Computed values

Cl4In2Sr in #12 by r²SCAN+rVV10 → hole density-of-states effective mass 3.4 m_e, effective DOS N_v (T = 300 K) 1.6e+20 cm^-3, energy offset between the first and second valence bands 0.76 eV